DFT results

Within GGA-PBEsol, Mn2Co3Ga (P-3m1) is found to have a density of states within about 0.4 eV of the Fermi level of 0.710 states/eV per atom, a spin polarisation near the Fermi level of 71.29 % and a largest spin moment on one atom of 2.634 μB. A neutral Po vacancy in Ba2CuPoO6 (Fm-3m) (40-atom cell) was studied in r²SCAN, where its density of states within about 0.4 eV of the Fermi level equals 0.652 states/eV per atom. An Y_{Sr} center in SrAuSbSe3 (No. 11) (site fraction 1/4) was studied in r²SCAN, where its density of states within about 0.4 eV of the Fermi level equals 0.145 states/eV per atom. Within SOGGA11, Co substituting for Pt in TaPt2 (I4/mmm) (1 in 18) is found to have a density of states within about 0.4 eV of the Fermi level of 0.366 states/eV per atom. Within SG4, a neutral H_{i} center in Na16Ba6N (No. 229) (46-atom supercell) is found to have a density of states within about 0.4 eV of the Fermi level of 0.761 states/eV per atom. Within HISS, LaPt4Zn (F-43m) is found to have a density of states within about 0.4 eV of the Fermi level of 0.272 states/eV per atom. A Ga_{B} center (site 4 of 4) in TiNb3B4 (No. 25) (site fraction 1/16) was studied in HSE, where its density of states within about 0.4 eV of the Fermi level equals 0.228 states/eV per atom. A neutral Rh_{i} center in La6RhSb2 (No. 157) (27-atom supercell) was studied in HSE, where its density of states within about 0.4 eV of the Fermi level equals 0.838 states/eV per atom. Within TASK, Sc3Rh2Al (No. 123) is found to have a density of states within about 0.4 eV of the Fermi level of 0.410 states/eV per atom. Within WC, YIr3B2 (P6/mmm) is found to have a density of states within about 0.4 eV of the Fermi level of 0.360 states/eV per atom. An Al_{Zn} center in HfZrZn4 (No. 216) (site fraction 1/16) was studied in rev-vdW-DF2, where its density of states within about 0.4 eV of the Fermi level equals 0.925 states/eV per atom. Within r²SCAN, Ta19VMo12 (No. 107) is found to have a density of states within about 0.4 eV of the Fermi level of 0.870 states/eV per atom.